{"formula": "orthorhombic hafnium digermanide (HfGe₂)", "sg": "Fddd", "xc": "r2SCAN", "mean Bader basin volume (Hf) [Å³]": 14.4, "mean Bader basin volume (Ge) [Å³]": 19.2}
{"formula": "orthorhombic P₂PbRb₄S₈", "sg": "Ibam", "xc": "r2SCAN+rVV10", "mean Bader basin volume (Rb) [Å³]": 27.4, "mean Bader basin volume (Pb) [Å³]": 24.6, "mean Bader basin volume (P) [Å³]": 9.9, "mean Bader basin volume (S) [Å³]": 31.6}